First-principles data

[r2SCAN] Ti5O9 (space group Cm): calculated VBM–CBM gap = 0.00 eV
[r2SCAN] Rb2TlAsO3 (space group P213): volume = 22.5 Å³ per atom